When ordered FeSn₀.₂₅Ge₁.₇₅ [Amm2] ((100)-plane biaxial strain: -1%) is calculated with PBEsol, the cell parameter a is 4.960 Å, the b is 8.314 Å, the lattice constant c is 8.235 Å, the density is 8.319 g/cm3, the ⟨dNN⟩ is 2.494 Å and the minimum first-shell distance around Sn is 2.600 Å.
We ran PBE on TiAl₄C₄ [P-3m1] (+2% strain applied along the [1-100] axis) and found that its cell parameter a is 3.338 Å, its lattice constant c is 21.54 Å, its density is 3.302 g/cm3, its ⟨dNN⟩ is 2.020 Å, its minimum first-shell distance around Al is 1.930 Å and its longest Al–X distance (X = first-shell neighbor) is 2.198 Å.
As measured, unstrained Ca3Hg2 (U3Si2 type, P4/mbm) has a = 8.476, c = 4.197 Å. When Ca3Hg2 [P4/mbm] (+1.5% biaxial strain in the (110) plane) is calculated with PBE, the cell parameter a is 8.550 Å, the lattice constant c is 4.294 Å, the density is 5.519 g/cm3, the ⟨dNN⟩ is 3.259 Å, the minimum first-shell distance around Hg is 3.227 Å and the longest Hg–X distance (X = first-shell neighbor) is 3.424 Å.
When CrWNb₂N₄ [Fmm2] is calculated with PBEsol, the cell parameter a is 5.584 Å, the b is 5.710 Å, the lattice constant c is 9.938 Å, the density is 10.01 g/cm3 and the ⟨dNN⟩ is 2.133 Å.
We ran PBEsol on B6PN5 [P31m] and found that its cell parameter a is 4.614 Å, its lattice constant c is 4.411 Å, its density is 3.388 g/cm3 and its ⟨dNN⟩ is 1.611 Å.
We ran PBE on ordered CdS₀.₇₅Se₀.₂₅ [P3m1] (pressurized to 2 GPa) and found that its cell parameter a is 4.190 Å, its lattice constant c is 13.67 Å, its density is 4.994 g/cm3, its ⟨dNN⟩ is 2.551 Å, its minimum first-shell distance around S is 2.536 Å and its longest S–X distance (X = first-shell neighbor) is 2.548 Å.
When ordered Ta₀.₅Nb₀.₅Co₂ [F-43m] is calculated with PBEsol, the cell parameter a is 6.636 Å, the density is 11.58 g/cm3 and the ⟨dNN⟩ is 2.478 Å.
In experiments on GaAs (F-43m) at ambient pressure, the density is 5.3169 g/cm³ (single crystal, 298 K). When GaAs [P6₃/mmc] (pressurized to 1.5 GPa) is calculated with rev-vdW-DF2, the cell parameter a is 4.105 Å, the density is 5.029 g/cm3, the ⟨dNN⟩ is 2.370 Å and the mean bond length between the As site and its 3 nearest neighbours is 2.370 Å.
When PtIrO₄ [Cmmm] is calculated with PBE, the cell parameter a is 6.434 Å, the b is 6.470 Å, the lattice constant c is 3.213 Å, the density is 11.21 g/cm3, the ⟨dNN⟩ is 1.991 Å and the minimum first-shell distance around O is 1.980 Å.
We ran PBEsol on Lu3Mn3Ga2Si [P-6] and found that its cell parameter a is 6.673 Å, its lattice constant c is 4.018 Å, its density is 9.186 g/cm3, its ⟨dNN⟩ is 2.647 Å, its minimum first-shell distance around Lu is 2.816 Å and its longest Lu–X distance (X = first-shell neighbor) is 3.484 Å.
When VGaS₄ [Cmmm] (pressurized to 3 GPa) is calculated with PBEsol, the cell parameter a is 7.767 Å, the b is 8.137 Å, the lattice constant c is 3.357 Å, the density is 3.896 g/cm3, the ⟨dNN⟩ is 2.300 Å and the minimum first-shell distance around Ga is 2.310 Å.
We ran PBE on Sn₂Ag₃Au₃ [Amm2] and found that its cell parameter a is 5.089 Å, its b is 5.984 Å, its lattice constant c is 10.28 Å, its density is 12.21 g/cm3, its ⟨dNN⟩ is 2.927 Å and its minimum first-shell distance around Au is 2.908 Å.
We ran PBEsol on Mo₂LaCuO₈ [I-4] (pressurized to 4 GPa) and found that its cell parameter a is 5.189 Å, its lattice constant c is 10.87 Å, its density is 5.927 g/cm3, its ⟨dNN⟩ is 1.882 Å and its mean bond length between the Cu site and its 8 nearest neighbours is 2.351 Å.
Experiment gives unstrained TaPbS2 (hexagonal, P63/mmc) a = 3.3 Å. We ran PBE on TaPbS2 [P63/mmc] (-0.8% biaxial strain in the (0001) plane) and found that its cell parameter a is 3.345 Å, its lattice constant c is 18.05 Å, its density is 8.588 g/cm3, its ⟨dNN⟩ is 2.600 Å, its minimum first-shell distance around S is 2.481 Å and its longest S–X distance (X = first-shell neighbor) is 2.481 Å.
When ordered In₀.₇₅Al₀.₂₅N [C2/m] (+2% strain applied along the [010] axis) is calculated with PBE, the cell parameter a is 10.71 Å, the b is 3.285 Å, the lattice constant c is 5.581 Å, the density is 7.357 g/cm3, the ⟨dNN⟩ is 2.198 Å and the minimum first-shell distance around In is 2.255 Å.
When Ni3Fe [I4/mmm] (+1.5% uniaxial strain along [110]) is calculated with PBE, the cell parameter a is 3.569 Å, the lattice constant c is 7.015 Å, the density is 8.622 g/cm3, the ⟨dNN⟩ is 2.502 Å, the minimum first-shell distance around Fe is 2.502 Å and the longest Fe–X distance (X = first-shell neighbor) is 2.541 Å.
We ran PBE on ZnTi₄GeC₂ [P-6m2] and found that its cell parameter a is 3.075 Å, its lattice constant c is 13.35 Å, its density is 5.371 g/cm3, its ⟨dNN⟩ is 2.289 Å, its minimum first-shell distance around C is 2.107 Å and its longest C–X distance (X = first-shell neighbor) is 2.121 Å.
We ran PBE on TiHfN [Cmmm] ((010)-plane biaxial strain: -1%) and found that its cell parameter a is 6.966 Å, its b is 7.585 Å, its lattice constant c is 3.120 Å, its density is 9.684 g/cm3, its ⟨dNN⟩ is 2.129 Å and its minimum first-shell distance around N is 2.088 Å.
We ran PBE on Ni₅Pd₃Si₈ [Pm] and found that its cell parameter a is 7.914 Å, its b is 3.410 Å, its lattice constant c is 7.943 Å, its density is 6.514 g/cm3, its ⟨dNN⟩ is 2.332 Å and its conventional unit cell angle β is 95.17 deg.
When GaAlBAs3 [C2221] is calculated with PBE, the cell parameter a is 5.485 Å, the b is 16.14 Å, the lattice constant c is 5.406 Å, the density is 4.611 g/cm3 and the ⟨dNN⟩ is 2.246 Å.
We ran PBEsol on ordered Zr₂Ta₀.₅Nb₀.₅MoN₄ [Fmm2] ((001)-plane biaxial strain: +3%) and found that its cell parameter a is 6.226 Å, its b is 11.32 Å, its lattice constant c is 10.26 Å, its density is 8.657 g/cm3, its ⟨dNN⟩ is 2.215 Å and its minimum first-shell distance around Nb is 2.208 Å.
We ran rev-vdW-DF2 on Sc₂GeSb₂Se₇ [P-3m1] and found that its cell parameter a is 3.955 Å, its lattice constant c is 22.42 Å, its density is 5.244 g/cm3, its ⟨dNN⟩ is 2.761 Å, its minimum first-shell distance around Sc is 2.626 Å and its longest Sc–X distance (X = first-shell neighbor) is 2.880 Å.
We ran PBEsol on ordered Cd₀.₅Hg₀.₅Te [P3m1] ((0001)-plane biaxial strain: +1.5%) and found that its cell parameter a is 4.665 Å, its lattice constant c is 7.446 Å, its density is 6.723 g/cm3, its ⟨dNN⟩ is 2.832 Å, its minimum first-shell distance around Cd is 2.829 Å and its longest Cd–X distance (X = first-shell neighbor) is 2.834 Å.
When InCu [R-3m] (pressurized to 10 GPa) is calculated with PBE, the cell parameter a is 3.039 Å, the lattice constant c is 12.44 Å, the density is 8.930 g/cm3, the ⟨dNN⟩ is 2.716 Å, the minimum first-shell distance around In is 2.716 Å and the longest In–X distance (X = first-shell neighbor) is 2.716 Å.